reduced-density amorphous InGaZnO$_{4}$ (ρ = 5.24 g cm⁻³), Ga atom (bonded to 4 O at 1.83 to 1.89 Å), defect-free quenched configuration #8 by HSE06 on r²SCAN geometries (remark: such values missed their lab check; a learned potential made the glass) → quadrupole coupling C_Q of ⁷¹Ga 16.1 MHz